Task: estimate the DFT (r2SCAN) result for Nb_Si at the C-core 30° Shockley partial in the basal plane of CSi (space group #186) (4H polytype, Burgers vector 1/3⟨1-100⟩, line along ⟨11-20⟩, glide plane (0001), core structure: glide set, with its core atoms paired along the line, one defect per 12.3 Å of line).
Answer: nearest-neighbour distance of Nb in the bulk, charge state +1 2.02 Å and Löwdin charge of Nb in the bulk, charge state +1 1.23 e